tetragonal BaPt$_4$Si$_4$ [I4/m], (100) face, slab thickness = 16.9 Å; optPBE-vdW (remark: doubtful: it includes the strain energy of another functional's geometry); surface formation energy: 1.25 J/m²
CaNiCN [P4/nmm], (100) surface, 6.8 Å film; LDA; E$_{vac}$ − E$_F$: 3.28 eV